Simulation summary

PuPb2TlBr8 (space group #10) by r2SCAN+U => V_zz at the Tl nucleus 3.92 ×10²¹ V/m², EFG asymmetry (Tl) 0.77, V_zz at the Pb nucleus -8.65 ×10²¹ V/m², EFG asymmetry (Pb) 0.48
Pd5YSi (space group #123) by DFT (r2SCAN) => mean imaginary dielectric constant ε₂ due to interband transitions at wavelengths of 800 to 2500 nm 15
ZnV (space group #67) by DFT (r2SCAN) => unscreened Drude plasma energy 4.77 eV, lowest unscreened intraband plasma energy over electric-field directions 3.69 eV, ħω of the lowest plasmon 15.52 eV, percentage of solar radiation absorbed by an opaque slab 40 %, visible light transmission (VLT) through a 10 nm film 16 %, width of the energy range where the principal components of Re ε differ in sign 0.00 eV
CaAg6Ga4 (space group P-6m2) by DFT (r2SCAN) => volume-normalised absorption cross-section of a small spherical particle in water over 400–700 nm 20 μm²/μm³, volume-normalised absorption cross-section of a small spherical particle in water over 700–1350 nm 2.7 μm²/μm³
ScFeNiP2 (space group I-4m2) by DFT (r2SCAN) => modulus of elasticity in shear 93.6 GPa, Young's modulus 235 GPa, Poisson's ratio (μ) 0.25, volumetric mass density 5.67 g cm⁻³, bulk modulus of elasticity 159 GPa, A_U 0.05
Sn5K3Cl3F10 (space group #63) by r2SCAN+rVV10 => electron m* (∥ c) 0.67 mₑ, a-axis electron effective mass 0.79 mₑ, electron m* (∥ b) 5.4 mₑ
BiNb3Ti4 (space group #123) by DFT (r2SCAN) => theoretical band gap including spin-orbit coupling 0.00 eV
Ba3PdPt (space group C2/m) by DFT (r2SCAN) => number of 5p electrons per barium atom in filled states 6.0, Ba 5p-band center vs. E_F (occupied states) -14.04 eV, number of 4d electrons per palladium atom in filled states 9.7, Pd 4d-band center vs. E_F (occupied states) -2.43 eV, number of 5d electrons per platinum atom in filled states 9.5, Pt 5d-band center vs. E_F (occupied states) -2.87 eV
PdCuAg2Cl6 (space group #1) by r2SCAN+U+rVV10 => mean atoms-in-molecules (AIM) basin volume for Ag 19.5 Å^3, mean atoms-in-molecules (AIM) basin volume for Cu 11.8 Å^3, mean atoms-in-molecules (AIM) basin volume for Pd 18.1 Å^3, mean atoms-in-molecules (AIM) basin volume for Cl 25.7 Å^3
RhInBa2O6 (space group #225) by DFT (r2SCAN) => elastic stiffness C11 269 GPa, elastic stiffness C12 94.7 GPa, elastic stiffness C44 76.1 GPa
SnAl3Y2 (space group #25) by DFT (r2SCAN) => number of 5p electrons per tin atom in filled states 3.0, Sn 5p-band center vs. E_F (occupied states) -3.19 eV
C22H27Cl2NPb (space group #5) by r2SCAN+rVV10 => bulk modulus K 13 GPa
Li3Ce2PuS6 (space group C2/m) by DFT (r2SCAN) => mean atoms-in-molecules (AIM) basin volume for Li 4.1 Å^3, mean atoms-in-molecules (AIM) basin volume for Ce 19.9 Å^3, mean atoms-in-molecules (AIM) basin volume for Pu 20.2 Å^3, mean atoms-in-molecules (AIM) basin volume for S 32.4 Å^3
HgZnAsO5H (space group #62) by DFT (r2SCAN) => elastic stiffness C11 88.7 GPa, elastic stiffness C12 37.5 GPa, elastic stiffness C13 52.6 GPa, elastic stiffness C22 111 GPa, elastic stiffness C23 72.9 GPa, elastic stiffness C33 220 GPa
Rb3Ru2O8 (space group R-3m) by DFT (r2SCAN) => magnetization M 0.23 Bohr magnetons per atom
KCuTiSe3 (space group P21/m) by DFT (r2SCAN) => shortest Cu–Se bond length 2.38 Å, shortest Ti–Se bond length 2.50 Å, shortest K–Se bond length 3.27 Å
SbAsSe3 (space group Pnma) by r2SCAN+rVV10 => m*_DOS,h 2.1 mₑ, effective DOS N_v (T = 300 K) 7.7e+19 cm⁻³, energy separation between the two highest valence bands 0.00 eV
GaRu3La3 (space group #63), 99Ru Mössbauer parameters by DFT (r2SCAN) => site-averaged isomer shift δ_IS (rel. to Ru metal) -0.02 mm/s
TiCeO4 (space group #13) by DFT (r2SCAN) => distance to the convex hull 28 meV per atom, cohesive energy 6.83 eV per atom, volumetric mass density 5.80 g cm⁻³
Ca4NH5 (space group #71) by DFT (r2SCAN) => shortest Ca–H bond length 2.28 Å, shortest Ca–N bond length 2.39 Å
Sm4Si2O7Se3 (space group #141) by hybrid DFT (HSE06) (remark: 4f levels left out) => theoretical bandgap 3.25 eV
AlZnSc3 (space group #63) by DFT (r2SCAN) => Drude plasma frequency 2.81 eV, r.m.s. Fermi speed 3.17 ×10⁵ m/s, ρ_0λ product 22.1 ×10⁻¹⁶ Ω m², smallest principal plasma frequency 2.17 eV, maximum plasma frequency 3.09 eV, product of bulk resistivity and mean free path (ρ_0λ) along the optimal axis 18.5 ×10⁻¹⁶ Ω m²
Co6WTa (space group #187) by DFT (r2SCAN) => logarithmic volume derivative of the magnetic moment 2.99, bulk modulus of elasticity 229 GPa
Co4NbYB4 (space group #123) by DFT (r2SCAN) => elastic stiffness C11 391 GPa, elastic stiffness C12 134 GPa, elastic stiffness C13 117 GPa, elastic stiffness C33 291 GPa, elastic stiffness C44 151 GPa, elastic stiffness C66 193 GPa
cubic BAs (space group F-43m) by DFT (r2SCAN) => mean atoms-in-molecules (AIM) basin volume for B 8.7 Å^3, mean atoms-in-molecules (AIM) basin volume for As 18.6 Å^3
SrSiN2 (space group Cmce) by DFT (r2SCAN) => average electron effective mass 0.70 mₑ
In4SbTe3 (space group #139) by r2SCAN+rVV10 => volume-normalised absorption cross-section of a small spherical particle in water over 400–700 nm 12 μm²/μm³, volume-normalised absorption cross-section of a small spherical particle in water over 700–1350 nm 9.8 μm²/μm³
HfCr2S4 (space group #12) by DFT (r2SCAN) => bulk modulus K 74 GPa
MnCr2V (space group #139) by DFT (r2SCAN) => V 3d PDOS at E_F (states/eV/V atom) 0.15, Cr 3d PDOS at E_F (states/eV/Cr atom) 0.10, Mn 3d PDOS at E_F (states/eV/Mn atom) 0.13
InMn4Hf (space group #216) by DFT (r2SCAN) => number of 5d electrons per hafnium atom in filled states 3.2, Hf 5d-band center vs. E_F (occupied states) -2.16 eV, number of 3d electrons per manganese atom in filled states 5.7, Mn 3d-band center vs. E_F (occupied states) -2.69 eV, number of 5s electrons per indium atom in filled states 1.2, In 5s-band center vs. E_F (occupied states) -6.71 eV
Mg4Ru (space group I4/m) by DFT (r2SCAN) => ε″ (interband, 0.5 eV) 30, ε″ (interband, 0.75 eV) 43, ε″ (interband, 1 eV) 30, ε″ (interband, 1.25 eV) 22, ε″ (interband, 1.5 eV) 15, ε″ (interband, 2 eV) 15
SnMnAg2Br6 (space group #148) by hybrid DFT (HSE06) => max. abs. magnetic moment per Mn atom (within atomic spheres) 4.57 μB